Simulation summary

According to DFT-HSE06, a Si atom (bonded to 1 H at 1.46 Å and 3 O at 1.63 Å; 5.8 Å into the amorphous SiO2 from the interface) in a stack of nitrided SiO2 on Si(001) (remark: one small model of the interface) has a q_Si (IAO, ground state) of 1.58 e.
At the DFT-HSE06 level, a Si atom (bonded to 1 O at 1.62 Å and 3 C at 1.89 to 1.90 Å; 0.7 Å into the 4H-SiC from the interface at the Si face (0001) of 4H-SiC) in a stack of SiO₂/4H-SiC (polar faces) (remark: one small model of the interface) shows a q_Si (IAO, ground state) of 1.29 e.
According to DFT-HSE06, a Si atom (bonded to 1 O at 1.65 Å, 2 Si at 2.34 to 2.38 Å and 1 Ge at 2.41 Å; 1.0 Å into the Si0.75Ge0.25 from the interface) in a stack of SiO₂ on (110)-oriented Si₀.₇₅Ge₀.₂₅ strained to match the silicon lattice (remark: one small model of the interface) has a q_Si (IAO, ground state) of 0.53 e.